Simulation summary

With GGA-PBEsol, we obtain for intermetallic Ca3In (Pm-3m) a magnetic moment of 0.00 μB/atom.
Calculations on intermetallic NiCuAu2 (P4/mmm) with r²SCAN yield a magnetic moment of 0.00 μB/atom.
Calculations on niobium palladium phosphide (Nb5Pd4P4) (I4/m) with r2SCAN+rVV10 yield a magnetic moment of 0.00 μB/atom.
With r²SCAN, we obtain for magnesium zinc silicide (MgZnSi) (P63mc) a magnetic moment of 0.00 μB/atom.
With r²SCAN, we obtain for tungsten molybdenum nitride (WMoN4) (P-6m2) a magnetic moment of 0.00 μB/atom.
With r²SCAN, we obtain for cesium lithium terbium fluoride (Cs2LiTbF6) (Fm-3m) (remark: 4f moments left out) a magnetic moment of 0.00 μB/atom.
With r²SCAN, we obtain for intermetallic RaAcTl2 (Amm2) a magnetic moment of 0.00 μB/atom.
With GGA-PBEsol, we obtain for intermetallic Rb2AuTl (Fm-3m) a magnetic moment of 0.00 μB/atom.
Calculations on KLi3Hg2 (P6/mmm) with r²SCAN yield a magnetic moment of 0.00 μB/atom.
With HSE, we obtain for potassium cyanide (R3m) a magnetic moment of 0.00 μB/atom.
With rev-vdW-DF2, we obtain for hafnium tritelluride (Cmcm) a magnetic moment of 0.00 μB/atom.
With r2SCAN+rVV10, we obtain for LiLaBiSb (I4/mmm) a magnetic moment of 0.00 μB/atom.
With r2SCAN+rVV10, we obtain for barium bismuth iodide (Ba3Bi4I2) (I4/mmm) a magnetic moment of 0.00 μB/atom.
With r²SCAN, we obtain for magnesium aluminum silicide (MgAl6Si4) (R-3c) a magnetic moment of 0.00 μB/atom.
Calculations on titanium molybdenum phosphide (TiMo5P2) (I222) with r²SCAN yield a magnetic moment of 0.00 μB/atom.
Calculations on yttrium indium oxide (R3c) with r²SCAN yield a magnetic moment of 0.00 μB/atom.